First-principles data

Compound, System, Method, Shortest adsorbate–surface Zn–Pd distance [Å]
ZnEt2 adsorbed on bare Pd(111), "coverage 0.95 per nm², reacted: split into ZnC2H5 (on Pd) and C2H5 (on Pd), 1 Zn-C bond opened", rev-vdW-DF2, 2.51